Simulation summary

We ran ωB97M-V/SMD//B3LYP-D4 with no outer waters on the complexation equilibrium [Sn(C6H4O2)(H2O)2](aq) + C6H4O2²⁻(aq) ⇌ [Sn(C6H4O2)2]²⁻(aq) + 2 H2O (ligand, in any protonation state: catecholate) (remark: this method missed its lab check; the method's mean absolute error on like measurements is 9.3 log units) and found that its log10 of the complex formation constant at 25 °C is 20.2 and its standard molar Gibbs energy of reaction at 25 °C is -115.4 kJ/mol.

We ran LC-ωPBE-D3(BJ)/SMD//B3LYP-D4 with no outer waters on [Co(C2H3O2)(H2O)5]²⁺ + C2H3O2⁻ = [Co(C2H3O2)2(H2O)4]⁺ + H2O (aqueous) (ligand, in any protonation state: acetate) (remark: the same calculation in ωB97M-V/SMD missed its lab check; the method's mean absolute error on like measurements is 10.4 log units) and found that its log10 of the complex formation constant at 25 °C is 13.8.

We ran r2SCAN-D4/SMD//B3LYP-D4 with 12 explicit outer waters on the aqueous complexation of [Co(C3H2O4)(H2O)4]⁺ by C3H2O4²⁻ yielding [Co(C3H2O4)2(H2O)2]⁻ + 2 H2O (ligand, in any protonation state: malonate) (remark: the same calculation in ωB97M-V/SMD missed its lab check; the method's mean absolute error on like measurements is 2.9 log units; a structure keeps a stray imaginary mode) and found that its log10 of the complex formation constant at 25 °C is 7.4.

We ran LC-ωPBE-D3(BJ)/SMD//B3LYP-D4 with no outer waters on the formation of [Ce(C2H6O7P2)(H2O)6]⁺ from [Ce(H2O)8]³⁺ and C2H6O7P2²⁻ in aqueous solution with release of 2 H2O (ligand, in any protonation state: 1-hydroxyethane-1,1-diphosphonate) (remark: the same calculation in ωB97M-V/SMD missed its lab check; the method's mean absolute error on like measurements is 10.4 log units) and found that its log10 of the complex formation constant at 25 °C is 16.0.

We ran PBE0-D3(BJ)/SMD//B3LYP-D4 with no outer waters on the formation of [Fe(C8H4O4)(H2O)4]⁺ from [Fe(H2O)6]³⁺ and C8H4O4²⁻ in aqueous solution with release of 2 H2O (ligand, in any protonation state: phthalate) (remark: the same calculation in ωB97M-V/SMD missed its lab check; the method's mean absolute error on like measurements is 10.0 log units) and found that its log10 of the complex formation constant at 25 °C is 25.9.

We ran ωB97M-V/SMD//B3LYP-D4 with no outer waters on the formation of [Cu(C6H12NO4)(H2O)2]⁺ from [Cu(H2O)6]²⁺ and C6H12NO4⁻ with release of 4 H2O in aqueous solution (ligand, in any protonation state: bicinate) (remark: this method missed its lab check; the method's mean absolute error on like measurements is 9.3 log units) and found that its log10 of the complex formation constant at 25 °C is 22.6 and its standard molar Gibbs energy of reaction at 25 °C is -128.9 kJ/mol.

We ran ωB97M-V/SMD//B3LYP-D4 with no outer waters on the reaction [Ir(H2O)6]³⁺ + C5H7O2⁻ ⇌ [Ir(C5H7O2)(H2O)4]²⁺ + 2 H2O in aqueous solution (ligand, in any protonation state: acetylacetonate) (remark: this method missed its lab check; the method's mean absolute error on like measurements is 9.3 log units) and found that its log10 of the complex formation constant at 25 °C is 28.7 and its standard molar Gibbs energy of reaction at 25 °C is -163.7 kJ/mol.

We ran PBE0-D3(BJ)/SMD//B3LYP-D4 with no outer waters on the ligand substitution [Pt(C2H7NO)(H2O)2]²⁺ + C2H7NO ⇄ [Pt(C2H7NO)2]²⁺ + 2 H2O in aqueous medium (ligand, in any protonation state: ethanolamine) (remark: the same calculation in ωB97M-V/SMD missed its lab check; the method's mean absolute error on like measurements is 10.0 log units) and found that its log10 of the complex formation constant at 25 °C is 18.1.

When the aqueous equilibrium [In(C2H4NO2)2(H2O)2]⁺ + C2H4NO2⁻ ⇌ [In(C2H4NO2)3] + 2 H2O (ligand, in any protonation state: glycinate) is calculated with LC-ωPBE-D3(BJ)/SMD//B3LYP-D4 with no outer waters (remark: the same calculation in ωB97M-V/SMD missed its lab check; the method's mean absolute error on like measurements is 10.4 log units), the log10 of the complex formation constant at 25 °C is 16.2.

When [Rh(NH3)(H2O)5]³⁺ + NH3 ⇌ [Rh(NH3)2(H2O)4]³⁺ + H2O in water is calculated with ωB97M-V/C-PCM//B3LYP-D4 with no outer waters (remark: the same calculation in ωB97M-V/SMD missed its lab check), the log10 of the complex formation constant at 25 °C is 15.9.

When ligand exchange in water (C2H7NO + [Co(C2H7NO)(H2O)4]³⁺ ⇌ [Co(C2H7NO)2(H2O)2]³⁺ + 2 H2O) (ligand, in any protonation state: ethanolamine) is calculated with r2SCAN-D4/SMD//B3LYP-D4 with no outer waters (remark: the same calculation in ωB97M-V/SMD missed its lab check; the method's mean absolute error on like measurements is 10.1 log units), the log10 of the complex formation constant at 25 °C is 15.4.

When the aqueous equilibrium [Ce(H2O)9]⁴⁺ + C2H4O7P2⁴⁻ ⇌ [Ce(C2H5O7P2)(OH)(H2O)4] + 4 H2O (ligand, in any protonation state: 1-hydroxyethane-1,1-diphosphonate) is calculated with ωB97M-V/C-PCM//B3LYP-D4 with no outer waters (remark: the same calculation in ωB97M-V/SMD missed its lab check), the log10 of the complex formation constant at 25 °C is 98.5.

We ran ωB97M-V/C-PCM//B3LYP-D4 with no outer waters on the reaction of [Fe(C2H3N3)(H2O)5]²⁺ with C2H3N3 in water to give [Fe(C2H3N3)2(H2O)4]²⁺ and H2O (ligand, in any protonation state: 1,2,4-triazole) (remark: the same calculation in ωB97M-V/SMD missed its lab check) and found that its log10 of the complex formation constant at 25 °C is 0.7.

When the reaction [V(H2O)6]³⁺ + C5H7O2⁻ ⇌ [V(C5H7O2)(H2O)4]²⁺ + 2 H2O in aqueous solution (ligand, in any protonation state: acetylacetonate) is calculated with ωB97M-V/C-PCM//B3LYP-D4 with no outer waters (remark: the same calculation in ωB97M-V/SMD missed its lab check), the log10 of the complex formation constant at 25 °C is 35.8.

When the aqueous equilibrium [Ir(H2O)6]³⁺ + C6H5N3 ⇌ [Ir(C6H5N3)(H2O)5]³⁺ + H2O (ligand, in any protonation state: benzotriazole) is calculated with ωB97M-V/C-PCM//B3LYP-D4 with no outer waters (remark: the same calculation in ωB97M-V/SMD missed its lab check), the log10 of the complex formation constant at 25 °C is 11.6.